DFT results

* BaCo2B2 in I4/mmm, tetragonal: OFR2 density of states N(E) averaged over approximately E_F ± 0.2 eV 0.362 states/eV per atom
* HfMoSi2C4 in P3m1, -2% biaxial strain in the (0001) plane: HSE06 (remark: doubtful: the average over energy may be far from the value at the Fermi level itself, and can even change the other way) density of states N(E) averaged over approximately E_F ± 0.2 eV 0.359 states/eV per atom
* Co2MnNiB2 in Fmm2, orthorhombic, applied [001]–[100] shear of +1.5%: PBEsol density of states N(E) averaged over approximately E_F ± 0.2 eV 0.997 states/eV per atom, spin polarization near the Fermi level -40.25 %, highest spin magnetic moment among all atomic sites 2.302 μ_B, strain energy 0.718 meV/atom, shearing stress (τ) 1.788 GPa
* ordered HgS0.25Se0.5Te0.25 in P4/mmm, tetragonal: r2SCAN density of states N(E) averaged over approximately E_F ± 0.2 eV 0.530 states/eV per atom
* WMo8 in I4/mmm, tetragonal, +1.2% equibiaxial strain in (100): vdW-DF-cx density of states N(E) averaged over approximately E_F ± 0.2 eV 0.623 states/eV per atom
* MoRh in Cmmm, on the lattice of VRh: vdW-DF-cx density of states N(E) averaged over approximately E_F ± 0.2 eV 0.887 states/eV per atom, average electron speed at the Fermi level 3.509 10⁵ m/s
* PdAg5 in Cmmm, orthorhombic, +2.4% biaxial strain parallel to (100), zero out-of-plane strain: r2SCAN+D3(BJ)-ATM density of states N(E) averaged over approximately E_F ± 0.2 eV 0.248 states/eV per atom, strain energy 14.11 meV/atom, ⟨σ_∥⟩ (tension positive) 5.316 GPa
* Cu2SnTe3 in Imm2, orthorhombic, +3% equibiaxial strain in (010): LDA density of states N(E) averaged over approximately E_F ± 0.2 eV 0.183 states/eV per atom, strain energy 14.99 meV/atom, ⟨σ_∥⟩ (tension positive) 2.745 GPa
* L12 HfIr3, applied [001]–[110] shear of +1.5%: AM05 density of states N(E) averaged over approximately E_F ± 0.2 eV 0.680 states/eV per atom, average electron speed at the Fermi level 5.098 10⁵ m/s, strain energy 2.475 meV/atom, shearing stress (τ) 3.526 GPa
* Y2Hf2GeSi in P4mm, on the lattice of Y2Ti2GeSi: SOGGA11 density of states N(E) averaged over approximately E_F ± 0.2 eV 0.731 states/eV per atom
* Ti3InB in Pm-3m, cubic: LDA density of states N(E) averaged over approximately E_F ± 0.2 eV 0.712 states/eV per atom
* alpha-VIr, [010] axis strained uniaxially by -1.2%: MS2 density of states N(E) averaged over approximately E_F ± 0.2 eV 0.511 states/eV per atom, average electron speed at the Fermi level 3.048 10⁵ m/s
* As3Se2 in R-3m: PBEsol density of states N(E) averaged over approximately E_F ± 0.2 eV 0.451 states/eV per atom
* NiCu2Sn4 in C2/m, +2% uniaxial strain along [001]: r2SCAN+rVV10 density of states N(E) averaged over approximately E_F ± 0.2 eV 0.338 states/eV per atom, strain energy 2.605 meV/atom, uniaxial tensile stress (negative in compression) 2.068 GPa
* RuNi2Si3 in P4/mmm, on the lattice of RuNi2Ga3: HISS density of states N(E) averaged over approximately E_F ± 0.2 eV 0.177 states/eV per atom
* YScZnIn in F-43m: r2SCAN density of states N(E) averaged over approximately E_F ± 0.2 eV 0.684 states/eV per atom, average electron speed at the Fermi level 3.343 10⁵ m/s, Drude plasma energy ħω_p averaged over directions 3.318 eV, orientation-averaged ρλ product 17.96 10⁻¹⁶ Ω m²
* CoGaGe in F-43m, cubic: rSCAN density of states N(E) averaged over approximately E_F ± 0.2 eV 0.614 states/eV per atom, average electron speed at the Fermi level 6.206 10⁵ m/s
* TaRh2Ga in I4/mmm, tetragonal, using the HfRh2Ga cell parameters: PBEsol+SOC density of states N(E) averaged over approximately E_F ± 0.2 eV 0.660 states/eV per atom, average electron speed at the Fermi level 2.680 10⁵ m/s
* Y2CoZnC in P4/mmm, tetragonal: LDA (VWN) density of states N(E) averaged over approximately E_F ± 0.2 eV 0.625 states/eV per atom
* TiNbVW in F-43m, cubic, +1.5% equibiaxial strain in (001): optB88-vdW density of states N(E) averaged over approximately E_F ± 0.2 eV 1.721 states/eV per atom, average electron speed at the Fermi level 3.691 10⁵ m/s, strain energy 5.700 meV/atom, ⟨σ_∥⟩ (tension positive) 3.470 GPa
* ZnV2Ga4 in I4/mmm, tetragonal, using the MgV2Ga4 cell parameters: PBEsol+SOC density of states N(E) averaged over approximately E_F ± 0.2 eV 0.488 states/eV per atom
* In4HgSeTe2 in P2/m, at 1 GPa: HSE06 (remark: doubtful: differences from other cells or methods may come from unequal k-meshes, smearings or other settings) density of states N(E) averaged over approximately E_F ± 0.2 eV 0.330 states/eV per atom
* LaCuGa2 in R-3m, rhombohedral: PBEsol density of states N(E) averaged over approximately E_F ± 0.2 eV 0.533 states/eV per atom, average electron speed at the Fermi level 4.796 10⁵ m/s, G_H 45.51 GPa, VRH-averaged elastic modulus E 115.0 GPa, second-order elastic constant C11 159.0 GPa, second-order elastic constant C12 51.02 GPa
* VSn2S3Se3 in R3, rhombohedral, -1.2% equibiaxial strain in (0001): HSE06+D3(BJ) density of states N(E) averaged over approximately E_F ± 0.2 eV 0.214 states/eV per atom, strain energy 3.240 meV/atom, ⟨σ_∥⟩ (tension positive) -2.036 GPa
* TaTiSi2As2 in P4mm, tetragonal, using the TaVSi2As2 cell parameters: r2SCAN density of states N(E) averaged over approximately E_F ± 0.2 eV 0.252 states/eV per atom, Drude plasma energy ħω_p averaged over directions 3.765 eV, Drude ħω_p (ab-plane component) 4.336 eV, c-axis Drude plasma frequency 2.220 eV, orientation-averaged ρλ product 19.79 10⁻¹⁶ Ω m², product of resistivity and electron mean free path in the ab plane 15.06 10⁻¹⁶ Ω m²
* AuMgCuZn in F-43m, cubic: WC density of states N(E) averaged over approximately E_F ± 0.2 eV 0.260 states/eV per atom, average electron speed at the Fermi level 12.66 10⁵ m/s
* ScTa2Ga4 in I4/mmm, tetragonal: MS2 density of states N(E) averaged over approximately E_F ± 0.2 eV 0.370 states/eV per atom
* Au3Mn2 in I4/mmm: LDA (VWN) (remark: not the ground state) density of states N(E) averaged over approximately E_F ± 0.2 eV 0.496 states/eV per atom, spin polarization near the Fermi level -33.61 %, highest spin magnetic moment among all atomic sites 3.772 μ_B
* Ga4N2PAs in R3m, rhombohedral, using the Al4N2PAs cell parameters: LDA density of states N(E) averaged over approximately E_F ± 0.2 eV 0.087 states/eV per atom
* V2Al3 in P4/m: LDA density of states N(E) averaged over approximately E_F ± 0.2 eV 0.686 states/eV per atom
* Sn2TiTe6 in C2/m, monoclinic: optB86b-vdW density of states N(E) averaged over approximately E_F ± 0.2 eV 0.687 states/eV per atom
* RuCu8 in I4/mmm, tetragonal, at a pressure of 3 GPa: r2SCAN density of states N(E) averaged over approximately E_F ± 0.2 eV 0.631 states/eV per atom